Simulation summary

When a surface Si atom (bonded to 3 O, and to N of the adsorbate; 1.3 Å below the adsorbate-free surface's top heavy atom; one of 3 alike) beside reacted Hf(NEtMe)4 (split into C6H16HfN2 (on O and Si) and 2 × C3H8N (on Si)) on dehydrated amorphous SiO2 surface exposing strained silicon atoms and bearing 1.4 free OH groups per square nanometer (adsorbed at an areal density of 0.69/nm²) is calculated with r²SCAN on r²SCAN+rVV10 geometries (remark: one small patch, and a learned potential made the glass; the surface is metastable, as it has a lower form; other products may be lower), the Si Bader charge (ground state) is 3.19 e, the net Bader charge of the core-ionized silicon atom, core-hole charge included is 3.37 e and the highest minus lowest initial-state Si 2p3/2 core-level shift (CLS) among like atoms is 0.32 eV.

When C on Si's site next to Mg on Si's site in beta-Si3N4 (space group P63/m) (charge 0) is calculated with r2SCAN, the Si Bader charge (one atom, 3.8 Å from the defect center) is 3.08 e, the Si Bader charge (one atom, 4.0 Å from the defect center) is 3.09 e, the Si Bader charge (one atom, 4.2 Å from the defect center) is 3.08 e and the Si Bader charge (one atom, 4.5 Å from the defect center) is 3.08 e.

When a Si atom (bonded to 3 Cl and Si, and to Si of the surface) of intact adsorbed Si2Cl6 on clean Si(100)-p(2×2) surface with asymmetric dimers (adsorbed at an areal density of 0.85/nm²) is calculated with r²SCAN on r²SCAN+rVV10 geometries (remark: at best metastable, as a reacted form is lower), the Si Bader charge (ground state) is 1.93 e, the net Bader charge of the core-ionized silicon atom, core-hole charge included is 0.84 e and the gain in QTAIM electron population of the adsorbate due to the core hole (exaggerates the charge transfer) is 0.75.

When a Si atom (bonded to H and 3 N) of intact adsorbed SiH(NMe2)3 on Si-terminated bare CoSi2(111) surface (outermost trilayer Si-Co-Si) (adsorbed at an areal density of 0.91/nm²) is calculated with r²SCAN on r²SCAN+rVV10 geometries (remark: at best metastable, as a reacted form is lower), the Si Bader charge (ground state) is 2.92 e.

We ran r²SCAN on r²SCAN+rVV10 geometries on a surface Si atom (bonded to 4 Ni and Si, and to O of the adsorbate; 0.1 Å above the adsorbate-free surface's top heavy atom) beside intact adsorbed CF3COOH on bare (010) surface of NiSi (space group Pnma, b < a and b < c) (adsorbed at an areal density of 0.89/nm²) (remark: the thin slab distorts; the surface is metastable, as it has a lower form; at best metastable, as a reacted form is lower) and found that its Si Bader charge (ground state) is 1.00 e and its net Bader charge of the core-ionized silicon atom, core-hole charge included is 0.34 e.

We ran r²SCAN on r²SCAN+rVV10 geometries on a Si atom (bonded to O and 3 C) of intact adsorbed SiMe3(OMe) on clean Cu(111) surface (adsorbed at an areal density of 1.14/nm²) and found that its Si Bader charge (ground state) is 2.89 e.

When F on C's site next to a vacancy of C in 4H-SiC (space group P63mc) (4H polytype, charge -1, on the C site with 4 Si at 1.89 Å) is calculated with r2SCAN, the Si Bader charge (one atom, 3.1 Å from the defect center) is 2.74 e, the Si Bader charge (one atom, 3.2 Å from the defect center) is 2.70 e, the q_Bader(Si) for one atom 3.3 Å from the defect center (lower of 2 distinct values at this distance) is 1.72 e, the Bader charge on a single Si atom at 3.3 Å from the defect centre, the higher of 2 distinct values there is 2.85 e, the Si Bader charge (one atom, 3.5 Å from the defect center) is 2.68 e and the C Bader charge (one atom, 3.6 Å from the defect center) is -2.75 e.